Calculated properties

Task: estimate the HSE06 result for Pd replacing Si in zinc blende GeSi.
Answer: nearest-neighbour distance d_NN of Pd (neighbour: Ge), charge +1 2.45 Å and Δr(Pd) from the lattice site, q = +1 0.01 Å